First-principles data

Calculations on the reaction C2H6* → 2 CH3* on Si-terminated MnP-type RhSi(011) (axes b < a < c) with RPBE//rev-vdW-DF2 (remark: the reactant is unbound in this method, so this means little) yield an energy barrier for the surface reaction from the adsorbed initial state of 2.18 eV. Calculations on a suspended 0.98 nm diameter [100]-oriented nanowire of rhodium metal in Fm-3m, cubic (21 atoms/cell) with r2SCAN meta-GGA (remark: magnetic here, unlike the bulk, perhaps spuriously) yield an average relaxation-induced bond strain with respect to the ideal as-cut geometry of -1.7 % and a greatest width of the nanowire between atomic centres of 8.2 Å. Calculations on NO on β-Si3N4(0001) with surface coverages of 6.0 NH2/nm² and 6.0 NH/nm² (0.67 intact molecules per nm²) with rev-vdW-DF2//r²SCAN+rVV10 (remark: not checked against measurements) yield an E_ads (negative for stable adsorption) of -0.19 eV. Calculations on an isolated pair of neutral Cl and Ar atoms (lowest electronic state found, head-on collision, by centre-of-mass energy) with scalar-relativistic LDA (remark: not checked against measurements) yield an apsis of the collision at 1 eV of 2.049 Å, an apsis of the collision at 3 eV of 1.836 Å, an apsis of the collision at 10 eV of 1.538 Å, an apsis of the collision at 30 eV of 1.235 Å, an apsis of the collision at 100 eV of 0.959 Å and an apsis of the collision at 300 eV of 0.697 Å. Calculations on the reaction Ni(CH2CHCH2)(Cp)* → Ni(CH2CCH2)(Cp)* + H* on Si-terminated NiSi2(111) with harmonic transition-state theory on r²SCAN+rVV10//rev-vdW-DF2 (remark: the same calculation in rev-vdW-DF2 missed its lab check on barriers; only an estimate, as no saddle converged) yield a log10 of the forward rate constant in s⁻¹ at 200 °C of 3.3, a log10 of the forward rate constant in s⁻¹ at 300 °C of 5.1, a log10 of the forward rate constant in s⁻¹ at 400 °C of 6.4, a log10 kb (s⁻¹ per site, unit coverages) at 300 °C of 0.3 and a log10 of the reaction probability per gas-surface collision at 300 °C of 0.0. Calculations on an O atom (bonded to 2 In, 1 Ga and 1 Zn at 1.84 to 2.44 Å) in non-crystalline In–Ga–Zn oxide with [In]:[Ga]:[Zn] = 2:2:1 (pristine, quenched model 8) with LAK on r²SCAN geometries (remark: such values missed their lab check; a learned potential made the glass; the sign means little, as η is near 1) yield an electric quadrupole coupling constant C_Q of the O-17 nucleus of -3.06 MHz. With r2SCAN meta-GGA, we obtain for an O atom (bonded to 2 In and 1 Zn; 3.08 Å from the defect) at an O vacancy (charge 0; the missing O was bonded to 3 In; nearest metals In at 1.6 Å, In at 2.0 Å, In at 2.3 Å, In at 3.6 Å and In at 3.6 Å) in amorphous In-Zn oxide (In:Zn = 2:1) (remark: such values missed their lab check; a learned potential made the glass; it may ionize in a larger cell) an electric quadrupole coupling constant C_Q of the O-17 nucleus of 4.48 MHz and a quadrupole asymmetry parameter η of 0.60. Calculations on the reaction F* + H* → HF(g) (recombinative desorption) at two neighbouring atoms of a step's edge (C-F and C-H) on otherwise H-covered 4H-SiC(0001) with bilayer steps (2.62 nm² cell) with transition-state theory on RPBE//r²SCAN+rVV10 (remark: r2SCAN+rVV10 missed its lab check on barriers; a higher saddle may lie on the way; a spin crossing wasn't calculated; other bonds change too; the surface rearranged as it relaxed) yield a log10(k/s⁻¹) at 1100 °C of 4.2, a log10(k/s⁻¹) at 1350 °C of 5.9 and a log10(k/s⁻¹) at 1600 °C of 7.0. With transition-state theory on optB88-vdW//r²SCAN+rVV10, we obtain for the reaction RuO4 → RuO3* + O* on (110) face of molybdenum with a half monolayer of atomic oxygen adsorbed in threefold hollow positions (2×1 periodicity) (1.12 nm² surface unit cell, gas-phase pressure of 10 Pa) (remark: r2SCAN+rVV10 missed its lab check on sticking probabilities; a higher saddle may lie on the way; other bonds change too) a log10 of the rate constant of the reverse reaction in s⁻¹ at 250 °C of 12.0. With ωB97M-V//ωB97X-D3(BJ), we obtain for IrF2Cl⁻(g) → IrFCl⁻(g) + F(g) (remark: not checked against measurements; a ground state's spin is unsure) a reaction energy for dissociation at 0 K of 3.69 eV. With HSE06 at r²SCAN's lattice, we obtain for the point defect P_N in wurtzite gallium nitride in P63mc, hexagonal (charge 0, C3v symmetry, local vibrational mode: the 2nd highest of 2, degenerate, in a phonon gap) (remark: its lab check passed, but had no case like this) a harmonic wavenumber of 478 cm-1. With ωB97M-V/SMD//B3LYP-D4 with no outer waters, we obtain for [Sb(C2H3O2)(OH)2(H2O)](aq) (seesaw, singlet, ligand bound by 1 carboxyl O; ligand, in any protonation state: acetate) an ε_HOMO of -9.760 eV, a LUMO energy level (E_LUMO, potentially a diffuse state) of 0.794 eV, a continuum solvation energy of -121.3 kJ/mol and a dipole moment of 8.35 D. With r²SCAN+SOC, we obtain for InSr in Fdd2, orthorhombic (geometry optimized at the r²SCAN level, axis convention c < a < b) (remark: its Fermi surface is small, so slight doping could change this greatly) a product of bulk resistivity and electron mean free path for current along a, with constant mean free path of 101 ×10⁻¹⁶ Ω m², a ρ₀λ product along b (constant mean free path approximation) of 177 ×10⁻¹⁶ Ω m², a c-axis ρ₀λ figure of merit in the constant-mean-free-path approximation of 244 ×10⁻¹⁶ Ω m² and a resistivity times electron mean free path (same λ for all states, from the directional mean of the conductivity) of 153 ×10⁻¹⁶ Ω m². Calculations on 6-atom Al cluster on the TiN(111) surface terminated with a monolayer of O substituting for the next N layer (lowest-lying isomer found, unreacted with the support) with RPBE (remark: the same calculation in r2SCAN+rVV10 missed its lab check; a larger cell may hold a lower, longer shape; an idealized termination) yield an energy gain per atom on clustering of isolated adatoms (positive if clustering is favourable) of -0.16 eV, a single-atom removal energy, referenced to an isolated adatom on the surface of -0.32 eV, a formation energy per metal atom (reference: bulk metal) of 0.32 eV, a cohesive energy per atom of the adsorbed cluster, including its bonding to the surface, vs. free atoms (positive = bound) of 2.84 eV, a dissociation energy into adsorbed 4-atom and 2-atom clusters of -0.56 eV and a dissociation energy into adsorbed 3-atom and 3-atom clusters of -0.07 eV. With r²SCAN+rVV10, we obtain for the ligand transfer Cl* + Al(CH3)3 → CH3* + AlCl(CH3)2, which hands CH3 to a top Zn atom (originally bonded to 4 Cl) on (100) surface of δ-ZnCl2 (1.82 nm^2 surface supercell) a new C–Zn bond length in the product of 1.94 Å. With optB86b-vdW on r²SCAN geometries, we obtain for the point defect W_Ni in nickel monoaluminide in Pm-3m, cubic (remark: not checked against measurements) an E_sol(W), μ_W = E_bulk(W), μ_Ni = E_bulk(Ni) of 2.58 eV.